{"compound": "isolated slab with 6 metal-atom layers built from bulk ferroelectric Pca21 ZrO₂ in the (010) orientation", "system": "polar direction c, strained +1.5% along both in-plane directions, no surface passivation", "method": "PBEsol on r2SCAN+rVV10 geometries", "remark": "not checked against measurements; it may have no barrier to the lower form; only metastable", "surface energy (mean of both faces, relative to the equally strained crystal) [J/m2]": 1.63, "energy relative to the bulk monoclinic (P21/c) phase without strain [meV per cation]": 543.3, "magnitude of the difference between its faces' vacuum levels [eV]": 0.00}